Computed values

| Compound | Space group | System | Theory | Remark | Result |
|---|---|---|---|---|---|
| ZrSiO4 | I41/amd | interstitial H, net spin 1 μB at charge 0 and 0 μB at charge -1, in a metastable form at charge 0 | HISS | one charge is never the lowest (negative U); one vibration describes it poorly; such values missed their lab check | dimensionless Huang–Rhys coupling constant S for the defect relaxing in charge state 0 from its charge -1 geometry 48; effective vibrational energy ħΩ of the charge 0 state along the 0/-1 configuration coordinate 43 meV; dimensionless Huang–Rhys coupling constant S for the defect relaxing in charge state -1 from its charge 0 geometry 48; effective vibrational energy ħΩ of the charge -1 state along the 0/-1 configuration coordinate 55 meV; emission bandwidth at 0 K for hole capture by a center of charge -1 0.71 eV |
| polar orthorhombic Hf₀.₅Zr₀.₅O₂(111) thin film (space group Pca2_1) with rhodium (111) top and bottom electrodes shorted together | - | 10 cation planes in the ordered alloy film, lattice mismatch taken up by straining the fcc rhodium, sharp-interface monodomain model, polarization relative to the cubic fluorite parent | RPBE on r2SCAN+rVV10 geometries | the same calculation in HSE06 missed its lab check | Φn (P pointing away from the interface) 1.87 eV; conduction-band offset from the electrode Fermi level (P toward the interface) 1.96 eV; EF − EV at the interface that the polarisation points away from 2.27 eV; Schottky barrier for holes ΦBp (P toward the contact) 2.18 eV |
| Ru | P63/mmc | randomly placed Br atoms on Ru sites, 6.2 per 100 lattice sites | DFT (PBEsol) | - | crystallographic density Dx 12.2 g cm⁻³; ΔV/V0 vs. the defect-free crystal with equal site count (uncertainty ≥ 0.5 percentage points) 2.4 % |
| Ni₃Al | Pm3̄m | Cu3Au-type (L1_2), tensile loading in the [110] direction, zero transverse and shear stresses | DFT (PBEsol) | - | minimum eigenvalue of the acoustic tensor at 6.2% tensile strain 14.8 GPa |